Calculated properties

At the HSE06 level, a free-standing 2D crystal of HfTe2I2 shows an electron affinity χ of 3.92 eV.
At the HSE06 level, Ca3BiPO8 [R3m] shows a calculated direct gap Eg,dir of 3.153 eV.
At the PET-MAD-S 1.6 (machine-learned potential) level, Ga4PAs2Sb [Pm] shows an average volume per atom of 23.5 A^3/atom.
At the PBE level, cadmium sulfide [P63mc] (constrained to the CdSe lattice) shows a B0 of 27 GPa. In experiments on unstrained CdS (hexagonal, P63mc), the bulk modulus is 59 GPa (polycrystal, 293 K).
At the PBEsol level, Zn3S2Se [P3m1] (+2.4% isotropic strain within the (0001) plane) shows an out-of-plane strain ε⊥ for the (0001) orientation of -1.511 %.
At the PBEsol level, Co2HfGa2 [I4/mmm] (+1% uniaxial deformation along [001]) shows an average strain perpendicular to the loading direction of -0.388 %.
According to r²SCAN, Ge5Si [P-3m1] has a calculated direct gap Eg,dir of 0.562 eV.
At the r²SCAN level, CaRuO2Se [P4/mmm] (remark: doubtful) shows a spin polarisation near the Fermi level of 32.77 % and a largest single-site spin moment (m_max) of 0.572 Bohr magnetons.